## fergusonite LuNbO₄, indium-on-niobium substitution, on 1 of 4 sublattice sites
GGA-PBEsol results
total spin moment m_s of the cell: 2 μ_B
highest spin moment of any atom: 0.428 μ_B

## Mg₆SiO₈ (space group Fm3̄m), neutral magnesium vacancy, cell size N_atoms = 60
GGA-PBEsol results
total spin moment m_s of the cell: 2 μ_B
highest spin moment of any atom: 0.187 μ_B

## hexagonal WO₃ (space group P6/mmm), platinum-on-tungsten substitution, Pt doping level: 11.1%
r2SCAN+SOC results
remark: doubtful: the moment doesn't fit the electron count, so bands are partly filled on this k-mesh
total spin moment m_s of the cell: 1.8 μ_B
highest spin moment of any atom: 0.478 μ_B
largest single-atom μ_orb (magnitude): 0.107 μ_B

## epsilon-FeSi, zinc-on-silicon substitution, on 1 of 16 sublattice sites
r²SCAN results
remark: doubtful: the moment doesn't fit the electron count, so bands are partly filled on this k-mesh
total spin moment m_s of the cell: 19.56 μ_B
highest spin moment of any atom: 1.851 μ_B

## ScAgH₄Cr₂O₁₀ (space group P1̄), niobium-on-chromium substitution, on 1 of 6 sublattice sites
r²SCAN results
total spin moment m_s of the cell: 1 μ_B
highest spin moment of any atom: 0.459 μ_B

## Sr₄SSe₃ (space group P2/c), neutral strontium vacancy (next to 2 S and 4 Se), cell size N_atoms = 32
r²SCAN results
remark: doubtful: the moment doesn't fit the electron count, so bands are partly filled on this k-mesh
total spin moment m_s of the cell: 1.666 μ_B
highest spin moment of any atom: 0.280 μ_B

## RbLiCrO₄ (space group P6₃), nitrogen-on-oxygen substitution (5-fold site), on 1 of 24 sublattice sites
OFR2 results
total spin moment m_s of the cell: 1 μ_B
highest spin moment of any atom: 0.525 μ_B

## Sr₂CaWN₄ (space group Pmn2₁), neutral antisite calcium on the tungsten sublattice, cell size N_atoms = 32
GGA-PBEsol results
total spin moment m_s of the cell: 4 μ_B

## RbAgPtF6 (space group P312), neutral Ag interstitial, 27-atom cell
HSE results
remark: doubtful
total spin moment m_s of the cell: 0.000 μ_B
highest spin moment of any atom: 0.000 μ_B

## galena (PbS), iridium-on-lead substitution, on 1 of 16 sublattice sites
HSE results
remark: doubtful
total spin moment m_s of the cell: 0.999 μ_B

## MgZrNb2O8 (space group C2), neutral Mg-on-Nb antisite (site 1 of 2), 24-atom cell
optB86b-vdW results
total spin moment m_s of the cell: 2.999 μ_B
highest spin moment of any atom: 0.566 μ_B

## Al₈P₇As (space group Amm2), mercury-on-aluminum substitution (site 6 of 6), on 1 of 16 sublattice sites
LDA results
remark: doubtful
total spin moment m_s of the cell: 0.000 μ_B
highest spin moment of any atom: 0.000 μ_B